Within DFT-PBEsol, chemical (antisite) disorder in Ru2Al3 (space group I4/mmm) (LRO parameter η = 0.00 (η = 1 perfectly ordered, η = 0 random), spins initialized parallel) (remark: the lattice partly rebuilt itself on relaxing; a cell changed shape, which a film might not allow; relaxed without spin) is found to have a minimum Ru–Ru nearest-neighbor distance of 2.52 angstrom, a d_min(Ru–Al) of 2.35 angstrom and a minimum Al–Al nearest-neighbor distance of 2.44 angstrom.